Crystal; Case; Theory; Remark; IR intensity per cell with the field normal to the surface [km/mol]
H-terminated Si(100)-(2×1) (one H per dimer atom); "band of the N-C stretch of CH3 bonded to N (mixed with the C-C stretch of CH3 bonded to C; 2 modes per cell) at the reacting site after the step Si-H* + Hf(NEtMe)4 → Si-Hf(NEtMe)3* + HNEtMe, A_cell = 1.2 nm²"; rev-vdW-DF2; "not checked against measurements; the product may have lower forms"; 6.0
amorphous SiO2 surface with 4.1 OH groups per nm²; "band of the bend of OH bonded to Si (mixed with the motion of the slab's own bonds; Si-O stretch of OH bonded to Si; one mode per cell) at the reacting site after the step O-H* + SiH2I2 → O-SiH2I* + HI, A_cell = 1.5 nm²"; rev-vdW-DF2; "not checked against measurements; one small patch, and a learned potential made the glass; the product may have lower forms"; 0.9